Simulation summary

formula	symmetry	system	functional	remark	result
Mg3Ga	Pm-3m	-	PBEsol	-	formation energy -0.08 eV per atom
tetragonal ZrHgAg$_2$Te$_4$	I$\bar{4}$2m	-	PET-OMat-S (machine-learned potential)	-	volume 34.8 Å³ per atom
cubic sodium arsenide	Pm$\bar{3}$m	-	WC	-	Poisson's ratio (Hill average) 0.301
trigonal ZrCd$_2$N$_2$	P$\bar{3}$m1	-	r²SCAN	without LO-TO splitting	highest zone-center phonon frequency 584 cm⁻¹
tetragonal Pt$_2$HfMgSr	I$\bar{4}$m2	-	HSE06	without LO-TO splitting	highest zone-center phonon frequency 294 cm⁻¹
tetragonal Zn$_2$PdCoN	P4/mmm	-	WC	-	density of states within about 0.2 eV of the Fermi level 0.550 states/eV per atom
rhombohedral Cu$_2$TeI$_6$	R$\bar{3}$	-	rVV10	-	shear modulus (Hill average) 8.39 GPa; Young's modulus (Hill average) 22.00 GPa; elastic constant C11 41.60 GPa; elastic constant C12 17.37 GPa; elastic constant C13 10.60 GPa
orthorhombic PbSn$_2$SiO$_8$	Cmm2	-	r²SCAN	-	volume 11.3 Å³ per atom
rhombohedral Mg$_2$Pb$_2$S$_3$Se	R$\bar{3}$m	-	PET-OMAD-S (machine-learned potential)	-	elastic constant C44 45.96 GPa; Poisson's ratio (Hill average) 0.266; longitudinal speed of sound in a polycrystal 4.238 km/s; transverse speed of sound in a polycrystal 2.393 km/s; elastic Debye temperature 282.9 K
monoclinic LaNa$_2$SbTe$_4$	P2/m	-	LDA	doubtful: it includes the strain energy of another functional's geometry	formation energy -0.86 eV per atom
BeZn4S4Te	R3m	-1.2% uniaxial strain along [11-20]	HSE06	-	volume 20.4 Å³ per atom
orthorhombic Ga$_2$SrSe$_2$Te$_2$	Cccm	-	rev-vdW-DF2	-	formation energy -0.92 eV per atom